Computed values

InGaS2 (P-3m1), sheet, 2 layers by PBE+D3(BJ) (remark: doubtful) => electron affinity χ 4.8 eV
ScGe2SbSe5 (P3m1), two-dimensional crystal, layer number N = 1 by rev-vdW-DF2 => average distance from each atom to its closest neighbor 2.753 angstrom, vertical distance between the top and bottom atoms 13.11 angstrom, lattice constant a 3.958 angstrom
Hf2ZrTiO8 (I-42m) by PBE => static dielectric constant κ 53
molybdenum chromium oxide (MoCrO4) (Cmmm), (100) surface, 9.7-Å-thick slab by PBE (remark: not the ground state) => average distance from each atom to its closest neighbor 1.892 angstrom, distance between the top and bottom atomic planes of the slab 9.000 angstrom, shortest interatomic distance d_min 1.790 angstrom
MnBi2Te4, neutral Te-on-Bi antisite in a sheet, 28-atom cell, from the pure elements by PBEsol => defect formation enthalpy ΔHf 1.1 eV
sodium palladium hydride (Na2PdH4) (I4/mmm) by PET-MAD-S 1.6 (machine-learned potential) => formation energy from the elements -0.3 eV atom⁻¹
barium magnesium antimonide (BaMg2Sb2) (P-3m1), (10-11) surface, 11.2-Å-thick slab by PBE => electron affinity χ 3.8 eV
Co-Ni-Pd compound CoNi3Pd4 (R-3m) by PBEsol => mean density of states in a window of roughly ±0.4 eV centred on EF 1.380 states/eV per atom, spin polarization near EF -67.40 %, largest atomic spin magnetic moment 2.066 μB